Calculated properties

[PBEsol] 4-atom antimony nucleus on the clean RuO2(110) surface, lowest heaped or upright form (remark: the slab's magnetism may be an artefact): minimum Sb–Sb distance within the cluster = 2.82 Å, d_min to surface O = 2.04 Å, net Bader charge of the cluster = 1.73 e, net spin magnetization of the cluster by Hirshfeld partitioning = 0.0 μB, E_adh, frozen free-cluster reference (positive = bound) = 4.58 eV
[RPBE//r2SCAN+rVV10] α phase of the clean GaAs(001)-c(4×4) surface, reaction Sb(CH3)3(g) → Sb(CH3)2* + CH3* (dissociative adsorption; Sb(CH3)2 goes to the Ga atom and CH3 to the As atom) at the two atoms of one dimer (bare Ga and bare As), the dimer is the middle one of its block, 1.28 nm² cell (remark: r2SCAN+rVV10 missed its lab check on barriers; a lower path may exist): E_a (relative to the adsorbed state) = 2.15 eV, transition state energy with respect to the isolated reactants = 1.83 eV, energy barrier of the reverse step = 2.03 eV
[LDA] (Sr, Ge)-codoped w-AlN with Sr on 25% and Ge on 25% of cation sites, stress-free, one quasi-random Al24Sr12Ge12N48 cell (remark: not checked against measurements): lattice constant a = 3.317 Å, c-axis lattice parameter = 5.210 Å
[HISS] F-decorated O vacancy near the interface of amorphous La2O3 on amorphous SiO2, 6.1 Å into the amorphous La2O3 from interface 1 (remark: one site in one model; a nearby site is lower; a lower state of another sort isn't counted; a lower structure may be missing; includes a wider rearrangement of the stack; not checked against measurements): energy of reaction for passivation, atoms referenced to F2 molecules, Fermi energy at midgap of a-La2O3 (negative = exothermic) = -5.41 eV, ΔE_pass for HF → passivated defect + 1/2 H2, E_F at midgap of a-La2O3 (negative = exothermic) = -2.36 eV
[r2SCAN on r2SCAN+rVV10 geometries] organosilicate glass (SiCOH) with CH2 as a quarter of its bridges (modelled as Si32C16O48H32), reaction Si-O + H2S → Si-SH + H-O of one molecule with one Si-O bond, at one 1.62 Å bond picked as typical, with the attacked Si bonded to 3 O and 1 C, and the leaving O to 2 Si at an angle of 133° to the bond (remark: barely checked against measurements; the glass is a bond-switching model; probably about 0.2 eV too low, to judge by coupled cluster on molecules; the attacked bond doesn't fully break): transition-state energy relative to the gas-phase molecule and pristine glass = 2.60 eV, reaction barrier measured from the molecule's most stable state beside the bond = 2.90 eV
[HSE06] zincblende silicon carbide, migration of the Zr interstitial, path: the lowest for long-range travel, charge +2 (remark: a change of spin could lower the barrier; a rival form or path lies close; not checked against measurements): lowest principal component of the activation elastic dipole tensor, transition state minus the orientation average of the ground state (positive if the crystal expands) = -3.6 eV, middle eigenvalue of ΔP = P_saddle − ⟨P_ground state⟩, with ⟨ ⟩ the average over orientations (positive for lattice expansion) = 0.9 eV, ΔP_max, largest principal elastic dipole of the transition state after subtracting the orientation-averaged ground-state dipole (positive for dilatation of the crystal) = 13.7 eV
[DD-PBE0 on HSE06 geometries] diamond (carbon), B-Al pair (BC–AlC), charge +1, spin 1/2, about Cs symmetry, nucleus: C with 4 C at 1.50 to 1.55 Å, 1.5 Å from the atom with the most spin (remark: probably depends on the cell's size): isotropic HFCC for ¹³C = -7.38 MHz, axial component b of the carbon-13 hyperfine tensor (A∥ = a + 2b) = 2.40 MHz, ∫(ρ↑ − ρ↓) dV over the atom's Voronoi cell = 0.011 electrons
[PBEsol on HSE06 geometries] β-silicon nitride, Hf-C pair (HfSi–CSi), charge -1, spin 1/2, about Cs symmetry, nucleus: N with 1 C at 1.46 Å and 2 Si at 1.74 to 1.78 Å, 1.46 Å from the atom with the most spin, mean of 2 alike: isotropic part of the nitrogen-14 hyperfine tensor = 2.45 MHz, ¹⁴N dipolar HFCC A_dip (A∥ = A_iso + 2A_dip) = 2.95 MHz, ∫(ρ↑ − ρ↓) dV over the atom's Voronoi cell = 0.068 electrons
[r2SCAN+rVV10] OH-terminated α-cristobalite SiO2(101) with 4.9 single Si-OH groups per nm², band of the bend of OH bonded to Si (mixed with the Si-O stretch of O bonded to B and Si; Si-O stretch of OH bonded to Si; 2 modes per cell) at the reacting site after the step O-H* + BCl3 → O-BCl2* + HCl, 1.6 nm² cell (remark: such values missed their lab check in r2SCAN+rVV10; the product may have lower forms): harmonic vibrational frequency of the band's lowest mode = 865 cm⁻¹, ω_harm (highest mode of the band) = 880 cm⁻¹, harmonic IR band position for out-of-plane polarization = 880 cm⁻¹, harmonic vibrational frequency (E ∥ surface) = 874 cm⁻¹
[r2SCAN] amorphous In-Ga-Zn-O (In:Ga:Zn = 1:2:1), O atom (bonded to 2 Ga and 1 Zn; 3.37 Å from the defect) at an O vacancy holding two H (charge 0; as two H on metals; the missing O was bonded to 2 Ga and 1 Zn; nearest metals Ga at 1.7 Å, Zn at 2.6 Å, Ga at 2.6 Å, Ga at 3.1 Å and Ga at 3.1 Å) (remark: such values missed their lab check; a learned potential made the glass; includes a lasting rearrangement of the glass): ¹⁷O quadrupolar coupling constant C_Q = 4.88 MHz, quadrupole asymmetry parameter η = 0.69
[optB88-vdW//rev-vdW-DF2] Ni(dmap)2 adsorbed on Al/Ni-terminated NiAl(110) precovered with 1.8 CH3CH(CH2)CH3 per nm², 1.64 nm² cell, dmap: 1-dimethylamino-2-propoxide (remark: the same calculation in rev-vdW-DF2 missed its lab check on clean surfaces): adsorbate binding energy (negative = attractive) = -2.67 eV, change in adsorption energy relative to the clean surface (positive = weaker binding) = -0.34 eV
[binary-encounter-Bethe (BEB) theory on G0W0 levels//ωB97X-D3(BJ)] gaseous Nb(O)Me, name: methyloxoniobium (remark: not checked against measurements): maximum total EI cross section = 11.0 Å², energy of the electron-impact ionisation cross-section maximum = 70 eV